RbNa2BO3 [Pmmn], Cr on Na's site | r2SCAN with HSE06 band edges | luminescence band width at 300 K for capture of an electron by the defect with charge +2 0.84 eV
KZn2(BO3)Cl2 [R32], O vacancy | r2SCAN with HSE06 band edges (remark: further charges may be stable) | luminescence band width at 300 K for capture of an electron by the defect with charge +2 0.74 eV
K2Na4Be2O5 [#136], interstitial oxygen | r2SCAN with HSE06 band edges (remark: further charges may be stable) | 300 K emission peak width (FWHM) for capture of a VBM hole by the -2 charge state 0.54 eV
Ca2TiO4 [#62], interstitial calcium | r2SCAN with HSE06 band edges (remark: further charges may be stable) | 300 K emission peak width (FWHM) for capture of a VBM hole by the +1 charge state 0.70 eV
Ga7AlAs8 [#216], arsenic-on-aluminum antisite | HSE (remark: further charges may be stable) | luminescence band width at 300 K for capture of an electron by the defect with charge +2 0.23 eV
TaVO5 [#14], interstitial hydrogen | r2SCAN with HSE06 band edges (remark: further charges may be stable) | 300 K emission peak width (FWHM) for capture of a VBM hole by the 0 charge state 0.73 eV
wurtzite ZnO, phosphorus-on-oxygen substitution | HSE | 300 K emission peak width (FWHM) for capture of a VBM hole by the -1 charge state 0.48 eV
Ag2ZnSnTe4 [#82], fluorine-on-tellurium substitution | r2SCAN+rVV10 with HSE06 band edges | 300 K emission peak width (FWHM) for capture of a VBM hole by the 0 charge state 0.26 eV